Simulation summary

According to DFT (PBEsol), a neutral vacant O site (VO) in InLiO in P4/mmm ((001) biaxial strain ε = -1.5% (indexed on the ordered crystal's axes), 24 atoms per cell) has a density of states within about 0.4 eV of the Fermi level of 0.173 states/eV per atom. At the WC level, N substituting for C (site 4 of 5) in Hf2Ta2VC5 in R3m (20% N) shows a density of states within about 0.4 eV of the Fermi level of 0.306 states/eV per atom.